Q: What does r²SCAN+rVV10 give for the cesium gadolinium yttrium telluride Cs2GdYTe4 (P-3m1, no. 164)?
A: The magnitude of CQ(Gd) is 23.7 MHz, the highest-frequency Gd NQR line is 11.9 MHz, the principal component of the electric field gradient at the yttrium site is 0.45 ×10²¹ V/m² and the yttrium electric field gradient (EFG) asymmetry parameter is 0.00.

Task: estimate the r2SCAN meta-GGA result for YZrPt (Pnma).
Answer: principal component of the electric field gradient at the yttrium site -2.93 ×10²¹ V/m², yttrium electric field gradient (EFG) asymmetry parameter 0.27, principal component of the electric field gradient at the zirconium site 5.35 ×10²¹ V/m², zirconium electric field gradient (EFG) asymmetry parameter 0.30, magnitude of CQ(Zr) 22.8 MHz and highest-frequency Zr NQR line 6.72 MHz

Q: What does r2SCAN meta-GGA give for Ni3MnSe6 (R3)?
A: The average Bader volume of Ni is 10.9 Å3, the average Bader volume of Mn is 10.7 Å3 and the average Bader volume of Se is 23.1 Å3.

Task: estimate the r2SCAN meta-GGA result for B2 C1 Fe2 Sc1 (I4/mmm, no. 139).
Answer: E_form -0.35 eV/atom

Task: estimate the r²SCAN+rVV10 result for MgSnGe2Cl8 (P-1).
Answer: E_form -1.28 eV/atom

Q: What does r2SCAN meta-GGA give for tetragonal perovskite PbTiO3?
A: The average net Bader charge per Pb atom is 1.43 e, the average net Bader charge per Ti atom is 2.28 e and the average net Bader charge per O atom is -1.24 e.

Task: estimate the r2SCAN meta-GGA result for Cl3 Cu1 Nd4 O15 Te5 (C2, no. 5).
Answer: principal component of the electric field gradient at the copper site 3.46 ×10²¹ V/m², copper electric field gradient (EFG) asymmetry parameter 0.55, magnitude of CQ(Cu) 18.4 MHz and highest-frequency Cu NQR line 9.67 MHz

Task: estimate the r2SCAN meta-GGA result for Ti4CuInN2 (P-6m2).
Answer: real part of the dielectric function at 633 nm 3.8 and imaginary permittivity ε″ at 633 nm 20

Q: What does r2SCAN meta-GGA give for ZrCoZn2 (Cmcm)?
A: The plasma frequency ωp is 2.90 eV, the √⟨v_F²⟩ is 2.56 ×10⁵ m/s, the bulk resistivity × electron mean free path is 16.9 ×10⁻¹⁶ Ω m², the minimum plasma frequency is 2.43 eV, the maximum plasma energy ħω_p is 3.55 eV and the ρλ product along the best axis is 12.9 ×10⁻¹⁶ Ω m².

Task: estimate the r²SCAN+U result for the barium tantalum tungsten oxide Ba2Ta3WO12 (R-3m, no. 166).
Answer: electron DOS effective mass 3.0 m0, 300 K effective density of conduction-band states NC 1.3e+20 cm^-3, ΔE to next CB (same spin) 0.00 eV, hole effective mass 19 m0, m*_DOS,h 18 m0 and valence band effective density of states Nv at 300 K 1.8e+21 cm^-3

Q: What does r2SCAN meta-GGA give for AgZn2WO6 (C2/m)?
A: The ΔE to next VB (same spin) is 0.64 eV.

Q: What does r²SCAN+rVV10 give for Ba2FeAs2 (Ibam)?
A: The ratio of bulk to shear moduli (K/G) is 2.04, the longitudinal wave speed cL is 3.63 km s⁻¹, the shear wave velocity is 1.97 km s⁻¹, the average speed of sound is 2.20 km s⁻¹, the Debye temp. is 212 K and the κL,min is 0.44 W/(m K).

Task: estimate the r2SCAN meta-GGA result for the Sc-Pd-Ag-Ga compound ScPdAgGa (F-43m, no. 216).
Answer: real part of the dielectric function at 633 nm -7.1 and imaginary permittivity ε″ at 633 nm 8.8

Q: What does r2SCAN meta-GGA give for the calcium gallium silicide Ca3Ga4Si2 (C2/m, no. 12)?
A: The plasma frequency ωp is 2.79 eV, the √⟨v_F²⟩ is 4.34 ×10⁵ m/s, the bulk resistivity × electron mean free path is 29.8 ×10⁻¹⁶ Ω m², the minimum plasma frequency is 2.18 eV, the maximum plasma energy ħω_p is 3.42 eV and the ρλ product along the best axis is 21.1 ×10⁻¹⁶ Ω m².

Task: estimate the r2SCAN meta-GGA result for Zr3Mn2Ag (P4/mmm).
Answer: average net Bader charge per Zr atom 0.90 e, average net Bader charge per Mn atom -0.81 e and average net Bader charge per Ag atom -1.08 e

Task: estimate the r²SCAN+rVV10 result for As2 Se3 (P2_1/m, no. 11).
Answer: electron band mass 0.21 m0
Experimentally, As2 Se3 (phase not stated) has an electron mass of 0.36 m_e.